Computed values

With LDA, we obtain for MgAl2O4 spinel (Fd-3m) a hole effective mass m_h* harmonically averaged over directions of 2.442 m_e.
With MS2, we obtain for TiGeO4 (F-43m) (fixed SiGeO4 cell) (remark: doubtful) a hole effective mass m_h* harmonically averaged over directions of 2.362 m_e.
Calculations on WMo3S8 (Imm2) with GFN1-xTB (tight binding) (remark: doubtful: it relaxed to a cell whose proportions differ from the given one's by over 8%) yield a hole effective mass m_h* harmonically averaged over directions of 0.952 m_e, a G_VRH of 27.92 GPa, a polycrystalline Young's modulus (Hill) of 71.81 GPa and a Poisson's ratio (Hill) of 0.286.
Calculations on GaIn2ScN4 (Cm) (external pressure of 5 GPa) with PBEsol (remark: doubtful) yield a hole effective mass m_h* harmonically averaged over directions of 1.214 m_e.
With mBJ, we obtain for MgCdPb2O4 (Pm) (+3.6% shear strain between [001] and [010]) (remark: doubtful) a hole effective mass m_h* harmonically averaged over directions of 2.931 m_e.
With LDA, we obtain for Al3ScO6 (P-3m1) (external pressure of 8 GPa) a hole effective mass m_h* harmonically averaged over directions of 0.812 m_e.
Calculations on ZnMg2O3 (C2/m) (+0.75% (001) biaxial strain) with PBE yield a hole effective mass m_h* harmonically averaged over directions of 1.944 m_e, an energy difference ΔE with respect to the unstrained lattice of 1.027 meV/atom and a mean biaxial stress (tension positive) of 2.487 GPa.
With PBEsol, we obtain for Sc5GaN6 (P-6m2) a hole effective mass m_h* harmonically averaged over directions of 0.304 m_e.
With PBEsol, we obtain for a sheet of MoO3 (+3% biaxial strain in its plane) a hole effective mass m_h* harmonically averaged over directions of 1.292 m_e, an energy difference ΔE with respect to the unstrained lattice of 13.95 meV/atom and a mean normal membrane stress (tension positive) of 4.074 N/m.
With GFN1-xTB (tight binding), we obtain for a sheet of Mo2SeS3 a hole effective mass m_h* harmonically averaged over directions of 1.357 m_e.
With PBEsol, we obtain for GaScO3 (R32) (remark: doubtful) a hole effective mass m_h* harmonically averaged over directions of 1.404 m_e.
Calculations on HfZnO3 (R3c) with PBE (remark: doubtful) yield a hole effective mass m_h* harmonically averaged over directions of 2.942 m_e.
With PBE+D3(BJ), we obtain for SnZnO3 (R3c) (remark: doubtful) a hole effective mass m_h* harmonically averaged over directions of 2.638 m_e.
Calculations on ZnCd2S2Se (P3m1) (+1.5% (0001) biaxial strain) with GLLB-SC yield a hole effective mass m_h* harmonically averaged over directions of 0.430 m_e.
With PBEsol, we obtain for AlIn2ScO6 (R3) (+3% strain applied along the [1-100] axis) (remark: doubtful: the differences between the cells may be largely numerical noise or rounding) a hole effective mass m_h* harmonically averaged over directions of 2.747 m_e.
Calculations on Li8SiGeO8 (Amm2) (uniaxially strained by +1% along [010], zero transverse strain) with PBE+D3 yield a hole effective mass m_h* harmonically averaged over directions of 2.829 m_e.